Al3MnTa2 in #166, gap: HSE06 by r2SCAN, with independent particles => thickness giving an optical density (OD) of 3 at a wavelength of 193 nm 52 nm, thin-film refractive index (n) at λ = 193 nm 2.39, optical constant k of the film at 193 nm 1.97